DFT results

| Formula | Symmetry | Case | Method | Remark | Result |
|---|---|---|---|---|---|
| amorphous In-Zn oxide (In:Zn = 1:3) | - | Zn atom (bonded to 4 O; 2.13 Å from the defect) at an O vacancy with one H 2.5 Å away (charge -1; as H on metal; the missing O was bonded to 1 In and 3 Zn; the metals nearest to the vacant site are Zn at 1.5 Å, Zn at 1.7 Å, In at 2.1 Å, Zn at 2.1 Å and Zn at 3.1 Å) | LAK on r²SCAN geometries | such values missed their lab check; a learned potential made the glass; it may ionize in a larger cell; metals trap two of the electrons, and in HSE06 such forms are almost never as stable as charge +1 | quadrupole coupling C_Q of ⁶⁷Zn 21.1 MHz |
| monoclinic ZrO2 | P21/c | Hf on Zr's site next to La on Zr's site, charge 0, spin 1/2, about C1 symmetry, nucleus: O with 3 Zr at 2.06 to 2.16 Å, 4.96 Å from the atom with the most spin | PBEsol on HSE06 geometries | a lower, rearranged state exists | isotropic ¹⁷O hyperfine coupling a -1.23 MHz; axial ¹⁷O hyperfine coupling b (A∥ = a + 2b) -3.73 MHz; quadrupole coupling eQVzz/h of ¹⁷O -0.56 MHz; net spin on the atom (in its Voronoi cell) 0.023 electrons |
| the reaction AlH(CH3)2* → Al(CH3)2* + H* on Al-terminated RuAl(100) precovered with 1.9 dmbd per nm² | - | 1.61 nm² cell, dmbd: 2,3-dimethylbutadiene | rev-vdW-DF2 | - | Al-H distance in the transition state (breaking bond) 2.17 Å; magnitude of the transition state's imaginary frequency (rigid slab) 1024 cm-1; net Bader charge on the adsorbate in the transition state -0.37 e; zero-point correction to the forward barrier -0.09 eV |
| Si (Fd-3m) substitutionally doped with 1.5×10²¹ cm⁻³ Cd (3.12 at.%) | - | neutral dopants in a periodic supercell, undoped r2SCAN lattice parameters, without SOC | HSE06 on r²SCAN geometries | not checked against measurements; its carriers are neither clearly free nor bound; the valence band edge is ill-defined | calculated mean energy of the second-lowest minority-spin impurity band in the gap (above the valence band edge) 0.43 eV; calculated bottom of the second-lowest minority-spin impurity band in the gap (above the valence band edge) 0.18 eV; calculated top of the second-lowest minority-spin impurity band in the gap (above the valence band edge) 0.92 eV; filling of the second-lowest minority-spin impurity band in the gap 13 %; share on Cd of the second-lowest minority-spin impurity band in the gap 21 %; share on Cd's neighbors of the second-lowest minority-spin impurity band in the gap 34 % |
| corundum (Al2O3) | - | aluminum-site hafnium neighboring hydrogen at an interstitial site (Hf_Al–H_i), charge +1, spin 1/2, about C1 symmetry, nucleus: O with 3 Al at 1.86 to 1.99 Å, 1 Hf at 2.00 Å and 1 H at 2.10 Å, 2.1 Å from the atom with the most spin, mean of 2 alike | DD-PBE0 on HSE06 geometries | this charge is never the stable one; the sign means little, as η is near 1 | quadrupole coupling eQVzz/h of ¹⁷O 2.27 MHz |
| initially bare Si(100), with buckled dimers (p(2×2)), after adsorbing 3.4 I per nm² | - | removal of one surface atom as SiI(g), 1.18 nm² cell | HSE06//r²SCAN+rVV10 | not checked against measurements; an upper bound | removal energy (at the easiest site found, with any ligands taken from the surface) 5.75 eV |
| α-cristobalite SiO2(101) with 4.9 single silanols per nm² | - | C atom (in C2H5Cl3W; bonded to 2 H, C and W) of the adsorbed product of the step O-WCl4* + BEt3 → O-WEtCl3* + BEt2Cl (earlier: WCl5 binds at O-H and loses Cl as HCl), coverage 0.61 per nm² | HSE06 ΔSCF on r²SCAN+rVV10 geometries | not checked against measurements; the product may have lower forms | core-level C 1s binding-energy shift (relative to C bonded to 3 H and C in gaseous BEt3) -0.43 eV |
| In-Ga-Zn oxide (amorphous, 5:1:6 metal atomic ratio) | - | In atom (neighbours O at 2.15, 2.18, 2.20, 2.23 and 2.27 Å; H at 1.96 Å; nearest metal Zn at 3.01 Å; 1.96 Å from the defect) at an O vacancy holding one H (charge +1; as H on metal; the missing O was bonded to 3 In; nearest metals In at 2.1 Å, In at 2.3 Å, In at 2.5 Å, Zn at 3.4 Å and In at 3.5 Å) | r²SCAN ΔSCF | not checked against measurements; a learned potential made the glass; without the cell's charged background, about 0.2 eV higher per unit of positive charge | core-level In 3d binding-energy shift (relative to its element's mean in the defect-free film) 0.24 eV |
| zinc-blende GaAs | F-43m | Be on Ga's site next to a vacancy of Ga, charge -1, Cs symmetry, local vibrational mode: the highest of 3 | HSE06 at r²SCAN's lattice | the ground state's spin is unsure | harmonic wavenumber (64-site cell, one k-point) 509 cm-1 |
| a-Ga-Zn-O (cation ratio Ga:Zn = 1:5) | - | Ga atom (with a share of the trapped electrons; neighbours O at 1.89, 1.90 and 1.90 Å; nearest metal Zn at 2.42 Å; 1.62 Å from the defect) at an O vacancy (charge 0; the missing O was bonded to 1 Ga and 3 Zn; nearest metals Zn at 1.6 Å, Ga at 1.6 Å, Zn at 2.4 Å, Zn at 2.4 Å and Ga at 3.2 Å) | HSE06 on r²SCAN geometries | such values missed their lab check; a learned potential made the glass | quadrupole coupling C_Q of ⁷¹Ga -23.9 MHz; field-gradient asymmetry η 0.61 |
| 4H-CSi | P63mc, no. 186 | silicon-site magnesium neighboring carbon-site oxygen (MgSi–OC), 4H polytype, charge +1, spin 1/2, on the hexagonal site of C and the quasi-cubic site of Si, about C1 symmetry, nucleus: Si with 4 C at 1.86 to 1.90 Å, 1.86 Å from the atom with the most spin | PBEsol on HSE06 geometries | - | net spin on the atom (in its Voronoi cell) 0.010 electrons |
| AlSb | F-43m | Mg on Al's site at the Al core of the 30° Shockley partial, Burgers vector 1/6⟨112⟩, line along ⟨110⟩, glide plane (111), core structure: glide set, with its core atoms paired along the line, one defect per 17.5 Å of line | HSE06 on r²SCAN geometries | not checked against measurements | most stable charge state (at the core, Fermi level at mid-gap) -1 e; most stable charge state (in the bulk, Fermi level at mid-gap) -1 e |
| H atom transfer from adsorbed CH3CHCH to the Al-terminated Ni2Al3(10-11) surface, leaving CH2CHCH* | - | - | optB88-vdW//rev-vdW-DF2 | the same calculation in rev-vdW-DF2 missed its lab check | activation barrier from the adsorbed reactant 1.13 eV |
| Ge_Ga point defect close to the interface of amorphous Al2O3 on amorphous InGa3Zn2O8 | - | distance to interface 1 = 0.6 Å, in a-InGa3Zn2O8, O coordination number 4 | TASK | one site in one model; a metastable level in HSE06; the glass itself may hold the carrier; the same calculation in HSE06 missed its lab check | transition level above valence band of amorphous InGa3Zn2O8 (0/-1) 2.19 eV |
| CH3 adsorbed on Si-terminated IrSi(011) (axes b < a < c) carrying 19.1 preadsorbed Ir per nm² | - | 1.57 nm² of surface per periodic cell | r²SCAN+rVV10//rev-vdW-DF2 | the same calculation in rev-vdW-DF2 missed its lab check on clean surfaces; an adsorbed state may be short-lived | adsorption energy (negative if bound) -2.57 eV; change in adsorption energy from the clean surface (positive if weaker) 0.15 eV |
| amorphous In-Ga oxide (In:Ga = 1:5) | - | Ga atom (neighbours O at 1.89, 1.90 and 1.92 Å; H at 1.54 Å; nearest metal Ga at 3.10 Å; 1.54 Å from the defect) at interstitial H (charge -1; as H on metal; nearest metals Ga at 1.5 Å, In at 2.5 Å, Ga at 2.8 Å, Ga at 2.9 Å and Ga at 3.2 Å) | LAK on r²SCAN geometries | such values missed their lab check; a learned potential made the glass; usually not the lowest form at this charge; the sign means little, as η is near 1 | quadrupole coupling C_Q of ⁷¹Ga 35.2 MHz; field-gradient asymmetry η 0.89 |
| OC(O)CHC(O)O* + O* -> OC(O)CC(O)O* + OH* on Pt (111) | - | - | rev-vdW-DF2 | this method missed its lab check | activation barrier from the separately adsorbed reactants 1.53 eV |
| GeSe glass | - | one H2O molecule, most stable location in one simulation box, center-to-nearest-atom distance in undisturbed glass: 3.1 Å, shortest contact: O···Ge 3.01 Å | PBE0-D3(BJ) on r²SCAN+rVV10 geometries | not checked against measurements; a learned potential made the glass | solution energy (from the free gas, negative if bound) -0.62 eV |
| Mo(NH3)Cl5* → Mo(NH2)Cl5* + H* on the Mo/N-terminated β-Mo2N(001) surface | - | - | rev-vdW-DF2 | this method puts whole depositions too far uphill | reaction energy (each species adsorbed separately) 0.12 eV |
| Ga2O3 in the amorphous phase | - | Ga atom (bonded to 5 O; 3.13 Å from the defect) at an O vacancy (charge 0; the missing O was bonded to 4 Ga; nearest metals Ga at 2.0 Å, Ga at 2.1 Å, Ga at 2.3 Å, Ga at 2.3 Å and Ga at 3.1 Å) | HSE06 on r²SCAN geometries | such values missed their lab check; a learned potential made the glass | quadrupole coupling C_Q of ⁷¹Ga 17.9 MHz |
| isolated Co atom dissolved in a-SiO2 (OH:Si = 1:6) | - | for q = +3, averaged over cells with only the lowest-energy site of each counted | r2SCAN | this method missed its lab check; the glass is a bond-switching model; charge or spin leaves the guest in some cells | distance from Co to its nearest atom 1.82 Å |
| rutile TiO2 | P42/mnm | Os on Ti's site, charge 0, spin 1, about D2h symmetry, nucleus: Ti with 6 O at 1.91 to 2.00 Å, 3.59 Å from the atom with the most spin, mean of 4 alike | HSE06 | - | net spin on the atom (in its Voronoi cell) 0.017 electrons; net s spin on the atom (in its PAW sphere) 0.001 electrons; net p spin on the atom (in its PAW sphere) 0.001 electrons; net d spin on the atom (in its PAW sphere) 0.016 electrons |
| cuprite (Cu2O) | - | oxygen-site chlorine neighboring a copper vacancy (ClO–VCu), charge 0, atom: Cl with 3 Cu at 2.15 Å, part of the defect | PBEsol ΔSCF on r²SCAN geometries | such values missed their lab check, which had only other elements | core-level Cl 2p binding-energy shift (relative to Cl on O's site at charge +1) -1.49 eV |
| single Mg adatom on bare CoSi2(111), ending in a Si-Co-Si trilayer | - | - | transition-state theory on rev-vdW-DF2 with r²SCAN+rVV10's prefactor | the same calculation in r2SCAN+rVV10 missed its lab check on barriers | rate per path of hopping in the easiest direction (25 °C) 250 s⁻¹; rate per path of hopping in the easiest direction (100 °C) 32000 s⁻¹; rate per path of hopping in the easiest direction (250 °C) 8e+06 s⁻¹; rate per path of hopping in the easiest direction (400 °C) 1.7e+08 s⁻¹ |
| reaction Mo(CH2CHCH2)Cp(CO)2* + O* → Mo(CH2CCH2)Cp(CO)2* + OH* on Mo(321) precovered with 10.8 O per nm² | - | 1.67 nm² of surface per periodic cell | r²SCAN+rVV10//rev-vdW-DF2 | the same calculation in rev-vdW-DF2 missed its lab check on clean surfaces' barriers; an adsorbed state may be short-lived; it may split as it lands; the barrier may be far too high, as the path may not begin at the reactant's lowest pose | activation barrier from the separately adsorbed reactants 2.63 eV |
| a free-standing (110) film of 6 cation layers cut from rutile (P42/mnm) SnO2 | - | 2×1 cell, bare, doped with 2 Ga for Sn and 1 O vacancy per 43 Å² cell, dopants in the second cation layer | LDA on r²SCAN+rVV10 geometries | not checked against measurements | solution energy (taking up β-Ga2O3 and giving off rutile SnO2) 0.916 eV per Ga; change on doping in the vacuum-level step (face near the dopants minus far face) 0.01 eV |
| SiH2I adsorbed on a silicon-terminated Mo3Si(110) slab precovered with 14.8 fluorine atoms per nm² | - | 1.35 nm² of surface per periodic cell | rev-vdW-DF2 | this method missed its lab check on clean surfaces; the surface itself rearranges; the layer rearranges into a lower form than its reference; the layer has a lower arrangement that the search missed; may include a further rebuilding of the surface | formation energy (against SiH4(g), HI(g) and H2(g)) -0.60 eV |
| Mo3Al intermetallic | Pm-3n, no. 223 | molybdenum-site lanthanum (LaMo) | PBEsol on r²SCAN geometries | not checked against measurements | solution energy (against bulk La and bulk Mo) 3.72 eV |
| monoclinic HfO2 | P21/c, no. 14 | hafnium-site aluminum neighboring copper at an interstitial site (Al_Hf–Cu_i), charge +1, spin 1/2, about C1 symmetry, nucleus: O with 1 Cu at 1.95 Å and 3 Hf at 2.14 to 2.23 Å, 1.95 Å from the atom with the most spin | HSE06 | - | isotropic ¹⁷O hyperfine coupling a -38.7 MHz; axial ¹⁷O hyperfine coupling b (A∥ = a + 2b) -15.0 MHz; quadrupole coupling eQVzz/h of ¹⁷O -3.11 MHz; field-gradient asymmetry η 0.81; net spin on the atom (in its Voronoi cell) 0.082 electrons; net s spin on the atom (in its PAW sphere) 0.005 electrons |
| interstitial hydrogen impurity just beneath the (10-11) face of ruthenium | - | most favorable subsurface site in the 2.15–4.3 Å depth range for the most weakly adsorbed atom at a coverage of 10.6 H atoms per nm² (7 per supercell), the rest left on the surface | rev-vdW-DF2 | - | height of H above the clean surface's top atoms -4.18 Å; distance from H to the nearest Ru 1.93 Å; distance from H to the nearest other H of the layer 5.16 Å; Bader charge of H -0.18 e |
| MgSiO3 glass | - | reaction Mg-O + NH3 → Mg-NH2 + H-O of one molecule with one Mg-O bond, at one 1.97 Å bond picked for a low transition state, with the attacked Mg bonded to 4 O, and the leaving O to 1 Si and 2 Mg at angles of 91° and 141° to the bond, before the molecule comes | r²SCAN+rVV10 | a learned potential made the glass | Bader charge of the attacked Mg 1.70 e; Bader charge of the leaving O -1.64 e |
| a 6-layer stack of WS2 in AbA BcB AbA BcB CaC AbA stacking | - | sites lettered from the bottom, anions in capitals | rev-vdW-DF2 | not checked against measurements | spacing between the facing atomic planes of layers 1 and 2 (from the bottom) 3.051 Å; spacing between the facing atomic planes of layers 2 and 3 (from the bottom) 3.051 Å; spacing between the facing atomic planes of layers 3 and 4 (from the bottom) 3.051 Å; spacing between the facing atomic planes of layers 4 and 5 (from the bottom) 3.051 Å; spacing between the facing atomic planes of layers 5 and 6 (from the bottom) 3.051 Å |